Relaxed structures from a DFT study of these cases:
- P on Si's site with added H near the interface of HfO2 on Si(001)
- P on Si's site near the interface of HfO2 on Si(001)

They can include metastable forms and reference structures, such as a clean host or a free molecule. Learned potentials proposed many of the starting structures, and made any amorphous part.

A periodic cell (H5Hf39O90PSi103, charge +2), relaxed in r2SCAN:
238
Lattice="10.8885 0 0 0 10.8885 0 -0.3885 -0.5417 31.6355" pbc="T T T"
O 1.319 9.355 0.161
O 1.185 4.152 0.279
Si 7.635 8.389 0.382
Si 0.152 10.488 0.396
Si 5.355 10.716 0.42
Si 2.402 3.081 0.535
Si 10.863 5.197 0.644
Si 7.439 3.186 0.727
Si 5.822 4.979 0.716
Si 2.384 8.223 0.676
Si 1.228 1.323 1.666
Si 9.319 9.487 1.689
Si 6.525 1.347 1.833
Si 9.294 4.035 1.914
Si 3.968 4.115 1.922
Si 6.686 6.803 1.886
Si 3.918 9.508 1.866
Si 1.131 6.755 1.961
Si 8.003 -0.008 3.096
Si 10.717 2.611 3.128
Si 2.541 0.024 3.159
Si 5.271 8.133 3.212
Si 10.619 8.161 3.19
Si 5.209 2.667 3.275
Si 2.578 5.451 3.26
Si 8.041 5.482 3.28
Si 9.344 1.316 4.523
Si 1.179 4.025 4.511
Si 1.146 9.536 4.504
Si 6.652 9.528 4.507
Si 3.858 1.324 4.613
Si 6.619 4.079 4.559
Si 3.9 6.818 4.607
Si 9.369 6.815 4.64
Si 5.276 -0.034 5.898
Si 10.686 -0.023 5.905
Si 2.506 2.704 5.936
Si 7.998 2.705 5.886
Si 5.256 5.432 5.934
Si 10.745 5.407 5.906
Si 2.506 8.181 5.9
Si 7.972 8.184 5.923
Si 1.142 1.343 7.277
Si 6.622 1.351 7.253
Si 3.883 4.069 7.285
Si 9.364 4.061 7.253
Si 1.183 6.79 7.278
Si 6.618 6.815 7.269
Si 3.892 9.513 7.256
Si 9.335 9.52 7.291
Si 2.528 -0.014 8.599
Si 7.976 0.009 8.635
Si 5.255 2.698 8.624
Si 10.697 2.713 8.648
Si 8.005 5.448 8.58
Si 10.695 8.146 8.633
Si 5.238 8.151 8.629
Si 2.528 5.427 8.65
Si 6.652 4.092 9.924
Si 3.862 1.341 9.976
Si 9.334 1.36 10.008
Si 1.172 4.065 10.028
Si 3.887 6.793 10.002
Si 9.344 6.766 9.99
Si 1.186 9.516 9.967
Si 6.576 9.549 9.978
Si 10.733 0 11.326
Si 7.981 2.777 11.33
Si 5.258 5.365 11.31
Si 2.529 8.165 11.346
Si 7.966 8.169 11.285
Si 5.183 -0.008 11.362
Si 2.527 2.671 11.388
Si 10.716 5.441 11.389
Si 6.382 6.978 12.548
Si 6.563 1.434 12.61
Si 9.341 9.517 12.606
Si 3.921 4.033 12.727
Si 1.237 6.776 12.719
Si 1.16 1.335 12.782
Si 9.39 4.038 12.752
Si 3.824 9.526 12.76
H 7.263 6.181 13.65
Si 7.967 0.07 13.829
Si 10.684 8.144 13.971
P 5.268 2.694 14.104
Si 2.637 5.417 14.105
Si 5.141 8.158 14.144
Si 2.509 -0.005 14.168
Si -0.14 2.726 14.173
Si 8.21 5.167 14.425
Si 6.683 9.584 15.147
Si 9.239 1.318 15.325
Si 1.118 9.428 15.449
Si 3.968 1.324 15.522
Si 1.287 4.102 15.508
Si 9.517 6.782 15.512
Si 6.549 3.953 15.64
Si 3.915 6.73 15.63
Si 8.082 8.337 16.471
Si 10.317 10.592 16.584
Si 5.54 -0.035 16.739
Si 2.01 7.644 16.682
Si 7.672 2.243 16.825
Si 0.394 5.87 16.786
Si 2.87 2.96 16.854
Si 5.087 5.209 17.116
O 9.162 9.477 17.19
O 6.625 1.068 17.339
O 6.908 7.652 17.308
O 3.97 4.026 17.513
O 4.92 9.899 17.908
O 10.567 0.414 18.033
H 8.322 2.887 17.991
H 2.224 8.08 18.076
O 2.289 2.214 18.16
O 0.049 5.403 18.277
O 5.712 5.729 18.516
Hf 5.965 7.986 19.084
Hf 9.23 10.22 19.338
O 7.73 8.953 19.381
Hf 1.004 1.392 19.484
O 1.666 10.279 19.535
O 3.906 7.874 19.578
Hf 3.668 9.999 19.713
O 10.579 2.831 19.776
O 8.583 6.118 19.827
O 8.093 0.899 19.872
O 4.354 1.051 19.923
O 6.009 3.004 20.025
Hf 10.125 4.844 20.017
Hf 3.99 3.156 20.302
O 10.125 8.723 20.308
O 2.512 4.536 20.497
Hf 6.856 4.924 20.485
O 5.51 9.693 20.577
O 8.529 3.761 20.711
O 6.533 7.094 20.749
O 10.493 0.365 20.788
Hf 6.265 0.853 20.783
O 2.12 1.969 21.062
O 4.842 5.038 21.086
Hf 3.342 6.6 21.16
Hf 8.402 7.836 21.181
Hf 9.218 1.984 21.415
Hf 0.868 9.565 21.49
O 0.38 5.276 21.561
O 1.54 7.637 21.587
O 2.961 10.055 21.631
O 7.65 9.889 21.858
O 7.308 1.91 22.193
O 4.096 2.846 22.291
Hf 1.674 3.807 22.312
O 4.438 7.663 22.328
O 9.161 6.339 22.403
O 6.928 4.926 22.52
O 5.246 0.415 22.634
O -0.205 2.819 22.559
Hf 3.202 0.833 22.778
Hf 5.715 9.1 22.774
O 3.055 5.425 22.947
O 10.206 8.734 22.854
Hf 0.181 6.766 23.019
O 7.444 7.964 23.236
O 1.099 -0.237 23.255
Hf 5.045 4.528 23.268
O 9.248 0.767 23.386
O 2.054 2.254 23.688
Hf 8.639 9.757 23.723
Hf 7.867 6.011 24.031
Hf 0.224 1.477 24.106
Hf 6.794 1.485 24.117
O 0.882 5.036 24.071
O 6.028 3.256 24.443
O 1.653 7.727 24.353
O 6.709 10.349 24.423
O 3.311 -0.27 24.507
O 5.756 6.003 24.52
O 9.949 6.658 24.84
O 4.994 8.596 24.755
Hf 2.636 5.992 24.971
O 3.693 4.242 25.106
O 8.569 4.424 25.217
Hf 1.668 9.565 25.296
O 5.133 1.328 25.579
O 0.273 2.861 25.551
O 8.9 9.621 25.705
O 0.74 0.395 25.802
O 8.022 1.514 25.76
Hf 10.536 4.803 25.782
O 7.673 7.056 25.842
Hf 4.792 10.271 25.915
Hf 5.697 7.26 26.111
Hf 4.404 2.989 26.426
O 3.68 6.843 26.495
O 1.429 5.665 26.56
Hf 9.428 7.774 26.585
Hf 7.812 3.296 26.849
O 0.373 8.699 26.752
O 3.068 9.488 26.803
O 5.953 4.199 26.906
O 6.249 9.204 27.051
Hf 8.033 -0.13 27.314
Hf 0.499 1.83 27.376
O 2.528 2.7 27.35
O 9.79 3.385 27.362
O 9.908 5.993 27.514
O 4.508 0.332 27.942
O 9.838 0.501 27.872
O 7.101 1.701 28.001
Hf 2.353 6.683 28.134
O 6.145 6.74 28.116
O 8.912 8.904 28.22
O 1.449 0.228 28.562
O 7.842 4.323 28.746
O 3.694 5.301 28.682
Hf -0.053 9.728 28.705
O 4.751 2.958 28.772
Hf 3.14 9.942 28.832
Hf 5.877 4.898 28.886
Hf 10.106 4.631 29.026
O 1.659 8.477 29.024
O 0.549 2.986 29.099
O 6.953 -0.435 29.195
Hf 2.525 3.635 29.16
O 1.217 5.381 29.192
O 4.397 8.446 29.243
Hf 6.38 8.488 29.18
Hf 5.654 1.172 29.278
O 7.494 7.362 30.497
O 10.202 10.257 30.52
O 4.424 -0.029 30.642
O 2.788 2.441 30.747
O 5.358 4.874 30.801
H 7.267 2.303 30.885
O 9.768 5.134 30.916
H 2.652 6.999 31.163
O 6.089 9.029 31.586

A periodic cell (H5Hf39O90PSi103, charge +1, net moment 1 μB), relaxed in r2SCAN:
238
Lattice="10.8885 0 0 0 10.8885 0 -0.3885 -0.5417 31.6355" pbc="T T T"
O 1.315 9.358 0.157
O 1.181 4.159 0.273
Si 7.63 8.395 0.381
Si 0.148 10.491 0.395
Si 5.35 10.719 0.42
Si 2.396 3.086 0.537
Si 10.859 5.202 0.643
Si 7.433 3.191 0.728
Si 5.817 4.985 0.716
Si 2.38 8.228 0.68
Si 1.222 1.327 1.667
Si 9.314 9.493 1.689
Si 6.52 1.351 1.834
Si 9.29 4.041 1.914
Si 3.962 4.121 1.922
Si 6.678 6.811 1.884
Si 3.914 9.514 1.868
Si 1.126 6.76 1.963
Si 7.999 -0.003 3.1
Si 10.713 2.617 3.131
Si 2.537 0.031 3.162
Si 5.267 8.14 3.217
Si 10.614 8.168 3.194
Si 5.204 2.674 3.277
Si 2.573 5.457 3.265
Si 8.035 5.49 3.278
Si 9.34 1.323 4.528
Si 1.174 4.03 4.518
Si 1.142 9.543 4.508
Si 6.648 9.534 4.515
Si 3.854 1.331 4.617
Si 6.614 4.089 4.559
Si 3.896 6.824 4.612
Si 9.361 6.821 4.641
Si 5.273 -0.025 5.906
Si 10.683 -0.017 5.912
Si 2.504 2.71 5.944
Si 7.995 2.719 5.885
Si 5.252 5.438 5.942
Si 10.735 5.414 5.909
Si 2.501 8.188 5.906
Si 7.968 8.189 5.932
Si 1.139 1.349 7.287
Si 6.622 1.369 7.253
Si 3.878 4.077 7.296
Si 9.358 4.067 7.263
Si 1.171 6.796 7.278
Si 6.615 6.821 7.281
Si 3.89 9.518 7.263
Si 9.331 9.527 7.3
Si 2.528 -0.009 8.609
Si 7.972 0.028 8.632
Si 5.258 2.71 8.635
Si 8.002 5.453 8.595
Si 10.69 8.15 8.645
Si 5.234 8.158 8.639
Si 10.693 2.718 8.66
Si 2.514 5.438 8.652
Si 6.648 4.102 9.947
Si 3.866 1.347 9.983
Si 9.332 1.365 10.022
Si 1.167 4.071 10.039
Si 3.878 6.79 10.002
Si 9.34 6.775 10.009
Si 1.185 9.519 9.979
Si 6.586 9.564 9.97
Si 10.737 0.004 11.341
Si 7.989 2.789 11.349
Si 5.255 5.398 11.31
Si 7.946 8.183 11.277
Si 5.189 -0.007 11.366
Si 2.533 2.678 11.392
Si 10.703 5.433 11.408
Si 2.533 8.166 11.353
Si 6.568 1.437 12.619
Si 6.406 6.977 12.559
Si 9.34 9.507 12.602
Si 3.937 4.039 12.721
Si 1.239 6.772 12.725
Si 1.185 1.329 12.793
Si 9.406 4.019 12.795
Si 3.839 9.52 12.768
H 7.296 6.094 13.575
Si 7.976 0.066 13.831
Si 10.677 8.131 13.974
P 5.273 2.699 14.114
Si 2.652 5.413 14.11
Si 5.16 8.149 14.12
Si 2.528 -0.01 14.166
Si -0.117 2.714 14.183
Si 8.263 5.081 14.504
Si 6.686 9.574 15.14
Si 9.245 1.321 15.323
Si 1.127 9.421 15.433
Si 3.986 1.32 15.535
Si 1.299 4.106 15.523
Si 9.526 6.754 15.519
Si 3.946 6.731 15.623
Si 6.577 3.924 15.662
Si 8.101 8.327 16.452
Si 10.325 10.587 16.568
Si 5.558 -0.058 16.746
Si 2.042 7.651 16.672
Si 7.665 2.214 16.831
Si 0.416 5.894 16.792
Si 2.891 2.967 16.865
Si 5.115 5.198 17.11
O 9.171 9.474 17.192
O 6.936 7.653 17.317
O 6.657 1.01 17.381
O 3.989 4.028 17.547
O 4.934 9.873 17.922
O 10.581 0.41 18.025
H 8.328 2.86 17.989
H 2.261 8.123 18.054
O 2.323 2.235 18.197
O 0.079 5.427 18.293
O 5.735 5.729 18.518
Hf 5.97 7.984 19.062
Hf 9.233 10.218 19.319
O 7.725 8.961 19.394
Hf 1.003 1.388 19.469
O 1.669 10.278 19.54
O 3.911 7.866 19.583
Hf 3.671 9.989 19.706
O 10.583 2.831 19.776
O 8.589 6.126 19.832
O 8.099 0.893 19.88
O 4.348 1.044 19.926
O 5.999 2.998 20.025
Hf 10.131 4.847 20.001
Hf 3.976 3.152 20.264
O 10.122 8.727 20.304
O 2.503 4.535 20.493
Hf 6.851 4.929 20.463
O 5.502 9.695 20.591
O 8.524 3.761 20.688
O 6.532 7.098 20.744
O 10.495 0.365 20.784
Hf 6.263 0.857 20.776
O 2.111 1.961 21.062
O 4.835 5.038 21.069
Hf 3.341 6.598 21.15
Hf 8.397 7.836 21.173
Hf 9.218 1.988 21.399
Hf 0.866 9.567 21.483
O 0.373 5.271 21.56
O 1.534 7.636 21.584
O 2.96 10.052 21.633
O 7.633 9.893 21.871
O 7.31 1.917 22.186
O 4.081 2.853 22.271
Hf 1.675 3.801 22.301
O 4.435 7.654 22.329
O 9.157 6.34 22.407
O 6.921 4.931 22.506
O 5.248 0.43 22.636
O -0.207 2.817 22.557
Hf 3.204 0.841 22.761
Hf 5.708 9.1 22.763
O 3.052 5.422 22.943
O 10.198 8.733 22.851
Hf 0.177 6.763 23.012
Hf 5.04 4.525 23.248
O 7.435 7.961 23.236
O 1.091 -0.244 23.258
O 9.24 0.765 23.389
O 2.052 2.251 23.686
Hf 8.632 9.754 23.718
Hf 7.859 6.009 24.023
Hf 0.221 1.475 24.099
Hf 6.793 1.483 24.104
O 0.879 5.036 24.069
O 1.651 7.725 24.35
O 6.023 3.252 24.424
O 6.696 10.349 24.43
O 3.311 -0.267 24.498
O 5.748 5.996 24.517
O 9.947 6.657 24.838
O 4.985 8.59 24.753
Hf 2.633 5.988 24.962
O 3.687 4.237 25.101
O 8.564 4.423 25.214
Hf 1.667 9.568 25.283
O 0.266 2.86 25.546
O 5.131 1.332 25.579
O 8.889 9.619 25.703
O 0.739 0.397 25.8
O 8.014 1.513 25.759
Hf 10.532 4.803 25.776
O 7.668 7.052 25.839
Hf 4.793 10.272 25.904
Hf 5.692 7.256 26.104
Hf 4.396 2.987 26.422
O 3.676 6.838 26.492
O 1.426 5.662 26.555
Hf 9.424 7.773 26.578
O 0.368 8.702 26.743
Hf 7.808 3.292 26.843
O 3.066 9.488 26.796
O 5.949 4.192 26.901
O 6.244 9.201 27.05
Hf 8.027 -0.133 27.309
O 2.521 2.697 27.349
Hf 0.493 1.829 27.369
O 9.785 3.384 27.358
O 9.905 5.993 27.511
O 4.506 0.331 27.938
O 9.833 0.499 27.866
O 7.1 1.701 28.004
Hf 2.349 6.68 28.128
O 6.139 6.737 28.113
O 8.909 8.902 28.216
O 1.445 0.226 28.558
O 7.838 4.324 28.742
O 3.689 5.297 28.68
Hf -0.058 9.726 28.7
O 4.746 2.956 28.771
Hf 3.136 9.94 28.821
Hf 5.871 4.895 28.883
Hf 10.1 4.63 29.023
O 1.654 8.474 29.015
O 0.542 2.984 29.095
O 6.949 -0.438 29.191
Hf 2.517 3.632 29.159
O 1.212 5.378 29.188
O 4.39 8.443 29.239
Hf 6.373 8.486 29.177
Hf 5.65 1.17 29.277
O 7.491 7.367 30.495
O 10.2 10.257 30.515
O 4.42 -0.029 30.638
O 2.781 2.443 30.747
O 5.359 4.876 30.797
H 7.255 2.309 30.884
O 9.767 5.136 30.911
H 2.647 7.002 31.166
O 6.083 9.032 31.58

A periodic cell (H5Hf39O90PSi103, charge -2), relaxed in r2SCAN:
238
Lattice="10.8885 0 0 0 10.8885 0 -0.3885 -0.5417 31.6355" pbc="T T T"
O 6.582 9.613 0
O 1.412 9.367 0.136
O 1.244 4.154 0.274
Si 7.699 8.394 0.382
Si 0.216 10.468 0.384
Si 2.444 3.059 0.538
Si 5.5 10.779 0.505
Si 0.024 5.189 0.642
Si 5.893 4.957 0.714
Si 2.476 8.241 0.672
Si 7.527 3.175 0.752
Si 1.279 1.306 1.679
Si 9.401 9.462 1.701
Si 6.659 1.356 1.927
Si 9.369 4.03 1.945
Si 4.039 4.082 1.916
Si 1.211 6.755 1.94
Si 6.752 6.791 1.884
Si 4.011 9.524 1.871
Si 2.611 0.011 3.175
Si 8.113 -0.033 3.15
Si 10.786 2.599 3.159
Si 5.341 8.124 3.225
Si 10.703 8.14 3.203
Si 5.287 2.661 3.306
Si 2.647 5.437 3.252
Si 8.104 5.474 3.301
Si 1.257 4.016 4.532
Si 1.222 9.515 4.525
Si 6.731 9.505 4.537
Si 3.938 1.31 4.631
Si 9.435 1.296 4.574
Si 6.69 4.064 4.591
Si 3.969 6.798 4.617
Si 9.445 6.799 4.658
Si 5.35 -0.052 5.929
Si 10.775 -0.049 5.944
Si 8.067 2.68 5.924
Si -0.073 5.391 5.938
Si 2.576 8.158 5.929
Si 2.593 2.693 5.953
Si 5.319 5.405 5.955
Si 8.047 8.157 5.955
Si 1.242 1.325 7.291
Si 6.696 1.323 7.305
Si 3.955 4.049 7.332
Si 9.436 4.038 7.288
Si 1.257 6.765 7.323
Si 6.685 6.774 7.283
Si 3.965 9.492 7.286
Si 9.41 9.495 7.325
Si 2.611 -0.021 8.638
Si 8.057 5.412 8.618
Si 5.296 8.095 8.633
Si 8.049 -0.037 8.686
Si -0.086 2.689 8.656
Si 5.323 2.674 8.68
Si 2.604 5.407 8.713
Si 10.763 8.123 8.679
Si 3.933 1.319 10.047
Si 9.453 1.34 10.006
Si 6.702 4.076 9.993
Si 9.395 6.737 10.024
Si 1.265 9.506 10.002
Si 6.637 9.451 9.985
Si 1.255 4.019 10.084
Si 3.975 6.766 10.068
Si 5.258 -0.113 11.344
Si 8.104 2.737 11.305
Si 7.978 8.08 11.346
Si -0.058 -0.003 11.376
Si -0.135 5.389 11.408
Si 5.344 5.384 11.414
Si 2.598 8.16 11.389
Si 2.634 2.682 11.491
Si 6.727 1.288 12.465
Si 9.394 9.471 12.566
Si 1.231 6.789 12.713
Si 9.392 4.046 12.806
Si 6.648 6.746 12.809
Si 3.901 9.498 12.837
Si 1.262 1.319 12.872
Si 3.973 4.112 12.852
H 5.89 2.01 13.506
Si 8.037 -0.007 13.783
Si 10.653 8.1 13.924
Si 2.607 5.478 14.11
Si -0.101 2.735 14.201
Si 7.972 5.349 14.19
Si 5.226 8.072 14.166
Si 2.573 -0.05 14.312
P 4.662 3.098 14.731
Si 6.641 9.645 15.143
Si 9.216 1.325 15.28
Si 9.428 6.758 15.39
Si 1.062 9.382 15.368
Si 1.355 4.101 15.537
Si 6.5 4.084 15.586
Si 3.899 6.725 15.678
Si 8.085 8.369 16.403
Si 3.237 0.658 16.505
Si 10.315 10.603 16.52
Si 7.588 2.304 16.694
Si 0.317 5.867 16.687
Si 1.941 7.64 16.654
Si 5.457 -0.03 16.781
Si 3.02 2.991 16.895
Si 5.183 5.242 17.163
O 9.16 9.496 17.182
O 6.523 1.16 17.262
O 7.009 7.632 17.33
O 4.138 4.031 17.73
H 8.296 2.868 17.876
O 10.569 0.438 17.986
O 5.224 9.794 18.047
H 2.076 8.1 18.057
O -0.067 5.435 18.2
O 2.337 2.68 18.45
O 5.764 5.823 18.594
Hf 5.995 8.025 19.024
Hf 1.029 1.419 19.345
Hf 9.226 10.243 19.279
O 7.741 8.968 19.417
O 3.889 7.918 19.562
Hf 3.645 10.035 19.575
O 1.612 10.299 19.562
O 10.552 2.824 19.743
O 8.035 0.89 19.835
O 4.263 1.108 19.87
Hf 10.083 4.854 19.925
O 8.553 6.17 19.856
O 5.919 3.049 20.015
Hf 3.854 3.24 20.045
O 10.123 8.749 20.273
Hf 6.798 4.999 20.427
O 2.441 4.642 20.489
O 8.462 3.776 20.578
O 5.443 9.795 20.61
Hf 6.187 0.985 20.703
O 10.455 0.391 20.751
O 6.504 7.202 20.815
O 2.028 1.991 21.034
O 4.784 5.114 21.024
Hf 3.303 6.65 21.096
Hf 8.395 7.872 21.172
Hf 9.2 2.018 21.304
Hf 0.845 9.598 21.427
O 0.29 5.271 21.525
O 1.481 7.652 21.569
O 2.93 10.118 21.576
O 7.619 9.872 21.878
O 7.306 1.967 22.125
O 3.971 2.934 22.172
Hf 1.645 3.812 22.244
O 4.362 7.7 22.321
O 9.097 6.336 22.425
O -0.26 2.824 22.53
O 6.864 4.951 22.475
O 5.236 0.548 22.604
Hf 3.197 0.918 22.65
Hf 5.682 9.111 22.661
O 10.116 8.716 22.82
O 3.004 5.455 22.921
Hf 0.122 6.761 22.97
Hf 4.971 4.527 23.163
O 1.005 -0.287 23.265
O 7.384 7.972 23.289
O 9.166 0.782 23.405
O 2.006 2.246 23.649
Hf 8.587 9.754 23.698
Hf 0.175 1.479 24.044
Hf 6.778 1.509 24.022
O 0.829 5.04 24.039
Hf 7.779 6.017 23.997
O 5.973 3.255 24.34
O 1.6 7.72 24.331
O 3.282 -0.237 24.429
O 6.61 10.38 24.404
O 5.665 5.991 24.496
O 4.94 8.58 24.722
O 9.899 6.657 24.832
Hf 2.59 5.981 24.913
O 3.619 4.218 25.069
O 8.507 4.415 25.186
Hf 1.629 9.598 25.17
O 0.2 2.854 25.509
O 5.105 1.365 25.566
Hf 10.47 4.798 25.733
O 8.797 9.605 25.697
O 0.706 0.408 25.773
O 7.95 1.515 25.752
Hf 4.794 10.288 25.799
O 7.602 7.001 25.872
Hf 5.624 7.259 26.072
Hf 4.331 2.986 26.395
O 1.372 5.614 26.515
O 3.616 6.806 26.488
Hf 9.369 7.767 26.544
O 0.303 8.726 26.689
O 3.05 9.458 26.695
Hf 7.748 3.294 26.811
O 5.889 4.194 26.87
O 6.194 9.212 27.027
Hf 7.967 -0.112 27.277
Hf 0.436 1.823 27.323
O 2.453 2.687 27.33
O 9.728 3.372 27.334
O 9.875 5.989 27.5
O 9.791 0.481 27.846
O 4.453 0.341 27.91
O 7.087 1.732 28.015
Hf 2.245 6.607 28.075
O 6.022 6.76 28.128
O 8.863 8.882 28.209
O 1.405 0.202 28.515
Hf -0.111 9.705 28.648
Hf 3.072 9.893 28.641
O 4.684 2.962 28.739
O 7.787 4.356 28.712
O 3.614 5.284 28.704
Hf 5.804 4.896 28.854
O 1.622 8.416 28.927
Hf 10.025 4.606 29
O 6.934 -0.419 29.147
O 0.475 2.947 29.081
Hf 2.451 3.594 29.151
O 1.14 5.33 29.175
Hf 6.385 8.508 29.164
Hf 5.597 1.173 29.252
O 4.428 8.624 29.359
O 7.511 7.379 30.483
O 10.232 10.204 30.508
O 2.765 2.398 30.719
O 4.641 0.174 30.805
O 5.399 4.834 30.791
H 7.357 2.268 30.922
O 9.773 5.08 30.918
H 2.73 7.015 31.15

A periodic cell (H5Hf39O90PSi103, charge -2), relaxed in r2SCAN:
238
Lattice="10.8885 0 0 0 10.8885 0 -0.3885 -0.5417 31.6355" pbc="T T T"
O 1.334 9.323 0.148
O 1.212 4.129 0.253
Si 7.635 8.349 0.375
Si 0.17 10.458 0.41
Si 5.35 10.677 0.428
Si 2.423 3.05 0.539
Si 7.449 3.15 0.729
Si 5.835 4.945 0.728
Si -0.001 5.162 0.662
Si 2.394 8.195 0.693
Si 1.252 1.288 1.678
Si 9.33 9.443 1.683
Si 6.544 1.299 1.825
Si 9.318 3.992 1.919
Si 3.989 4.074 1.932
Si 6.707 6.763 1.896
Si 3.933 9.469 1.886
Si 1.152 6.719 1.977
Si 8.026 -0.051 3.097
Si 10.736 2.57 3.139
Si 2.563 -0.011 3.176
Si 5.29 8.087 3.226
Si 10.63 8.119 3.196
Si 5.234 2.614 3.27
Si 2.601 5.416 3.271
Si 8.068 5.439 3.288
Si 9.373 1.262 4.539
Si 1.204 3.984 4.527
Si 1.167 9.49 4.518
Si 6.68 9.483 4.52
Si 3.9 1.275 4.629
Si 6.647 4.019 4.564
Si 3.926 6.766 4.633
Si 9.398 6.766 4.659
Si 5.306 -0.08 5.915
Si 10.711 -0.069 5.916
Si 8.033 2.644 5.902
Si 2.554 2.66 5.934
Si 5.282 5.37 5.934
Si 10.776 5.367 5.924
Si 2.535 8.13 5.918
Si 8.003 8.129 5.933
Si 1.198 1.294 7.261
Si 6.663 1.287 7.282
Si 3.921 4.016 7.311
Si 9.4 4.006 7.268
Si 1.226 6.732 7.308
Si 6.651 6.739 7.265
Si 3.932 9.457 7.276
Si 9.372 9.463 7.305
Si 2.571 -0.048 8.594
Si 5.294 2.64 8.642
Si 10.771 2.661 8.619
Si 8.029 5.391 8.588
Si 5.265 8.049 8.615
Si 10.726 8.085 8.649
Si 8.014 -0.066 8.652
Si 2.578 5.382 8.683
Si 3.908 1.276 9.998
Si 9.43 1.303 9.962
Si 6.682 4.04 9.958
Si 9.365 6.705 10.007
Si 6.618 9.413 9.963
Si 1.238 9.472 9.965
Si 1.216 4.008 10.053
Si 3.953 6.713 10.056
Si 5.238 -0.135 11.292
Si -0.104 -0.047 11.317
Si 8.103 2.715 11.254
Si 7.96 8.039 11.33
Si 2.575 8.12 11.342
Si 2.582 2.621 11.416
Si 5.341 5.336 11.392
Si 10.729 5.38 11.388
Si 6.711 1.275 12.402
Si 9.369 9.449 12.558
Si 1.22 6.776 12.696
Si 1.195 1.29 12.793
Si 9.373 4.024 12.782
Si 3.896 4.058 12.773
Si 6.634 6.704 12.799
Si 3.901 9.453 12.777
H 5.911 2.107 13.341
Si 8.009 -0.01 13.758
Si 10.678 8.121 13.942
Si 2.584 5.45 14.083
Si 5.216 8.039 14.141
Si 2.55 -0.056 14.175
Si -0.109 2.708 14.169
Si 7.975 5.334 14.183
P 4.675 3.189 14.748
Si 6.686 9.575 15.12
Si 9.226 1.291 15.252
Si 9.454 6.737 15.407
Si 1.111 9.409 15.422
Si 1.332 4.089 15.526
Si 3.906 6.676 15.646
Si 3.878 1.24 15.68
Si 6.56 4.06 15.678
Si 8.117 8.341 16.414
Si 10.323 -0.281 16.531
Si 1.973 7.601 16.644
Si 5.568 -0.045 16.724
Si 7.658 2.255 16.72
Si 0.332 5.853 16.704
Si 2.951 3.014 16.914
Si 5.15 5.223 17.18
O 9.183 9.486 17.196
O 6.631 1.086 17.328
O 6.992 7.672 17.345
O 4.075 4.02 17.754
H 8.378 2.833 17.887
O 10.581 0.451 17.999
H 2.163 8.047 18.045
O 5.019 9.88 17.963
O -0.046 5.422 18.225
O 2.35 2.453 18.374
O 5.733 5.829 18.599
Hf 5.981 8.034 19.034
Hf 9.218 10.26 19.288
Hf 0.98 1.434 19.436
O 7.717 9.01 19.416
O 1.67 10.337 19.529
O 3.905 7.93 19.593
Hf 3.674 10.033 19.689
O 10.546 2.862 19.787
O 8.062 0.922 19.887
O 4.299 1.106 19.909
O 8.562 6.188 19.862
O 5.942 3.054 20.045
Hf 10.095 4.888 19.966
Hf 3.885 3.218 20.102
O 10.115 8.78 20.291
O 2.458 4.611 20.489
Hf 6.81 5.008 20.454
O 8.477 3.805 20.642
O 5.484 9.793 20.626
O 10.47 0.406 20.775
Hf 6.215 0.986 20.758
O 6.513 7.193 20.787
O 2.05 1.998 21.067
O 4.797 5.115 21.052
Hf 3.33 6.66 21.137
Hf 8.389 7.892 21.185
Hf 9.201 2.041 21.369
O 0.33 5.303 21.549
Hf 0.849 9.617 21.465
O 1.505 7.68 21.579
O 2.937 10.114 21.623
O 7.64 9.898 21.894
O 7.307 1.982 22.188
O 4 2.936 22.205
Hf 1.667 3.837 22.278
O 4.399 7.72 22.34
O 9.128 6.372 22.43
O 6.883 4.965 22.503
O 5.238 0.53 22.637
O -0.234 2.853 22.559
Hf 3.196 0.918 22.72
Hf 5.708 9.146 22.734
O 10.171 8.758 22.842
O 3.022 5.479 22.938
Hf 0.155 6.791 23
Hf 4.988 4.553 23.203
O 1.053 -0.222 23.263
O 7.413 7.988 23.277
O 9.208 0.802 23.412
O 2.034 2.287 23.686
Hf 8.619 9.782 23.725
Hf 7.825 6.031 24.025
Hf 0.202 1.513 24.086
Hf 6.788 1.517 24.097
O 0.86 5.072 24.07
O 1.634 7.763 24.346
O 5.931 3.254 24.391
O 6.669 10.388 24.409
O 3.304 -0.21 24.483
O 5.719 6.013 24.519
O 9.935 6.684 24.849
O 4.972 8.62 24.757
Hf 2.614 6.029 24.958
O 3.651 4.275 25.094
O 8.545 4.439 25.228
Hf 1.659 9.615 25.258
O 0.25 2.891 25.543
O 5.15 1.351 25.628
O 8.841 9.637 25.718
O 0.725 0.435 25.794
O 7.989 1.538 25.78
Hf 10.521 4.837 25.778
O 7.654 7.056 25.858
Hf 4.773 10.296 25.899
Hf 5.679 7.283 26.097
Hf 4.398 3.027 26.396
O 3.668 6.864 26.494
O 1.418 5.699 26.562
Hf 9.413 7.797 26.58
O 0.341 8.75 26.716
O 3.045 9.527 26.784
Hf 7.818 3.301 26.876
O 5.961 4.199 26.899
O 6.225 9.219 27.058
Hf 8.008 -0.123 27.334
O 2.524 2.712 27.342
Hf 0.491 1.851 27.362
O 9.795 3.41 27.371
O 9.901 6.021 27.526
O 9.823 0.525 27.869
O 4.504 0.329 27.963
O 7.111 1.71 28.05
Hf 2.375 6.699 28.142
O 6.123 6.743 28.114
O 8.907 8.924 28.225
O 1.442 0.245 28.551
O 3.702 5.293 28.675
Hf -0.065 9.747 28.696
O 4.75 2.959 28.764
O 7.842 4.338 28.756
Hf 3.125 9.955 28.828
Hf 5.874 4.901 28.895
Hf 10.124 4.652 29.036
O 1.632 8.486 28.994
O 0.553 2.995 29.095
O 6.931 -0.445 29.206
Hf 2.53 3.628 29.164
O 1.23 5.388 29.191
O 4.333 8.401 29.199
Hf 6.331 8.48 29.198
Hf 5.643 1.176 29.306
O 7.474 7.335 30.471
O 10.229 10.244 30.524
O 4.41 -0.077 30.632
O 2.799 2.415 30.732
O 5.367 4.852 30.803
H 7.258 2.278 30.874
O 9.796 5.115 30.925
H 2.655 6.983 31.164
O 6.065 8.977 31.542
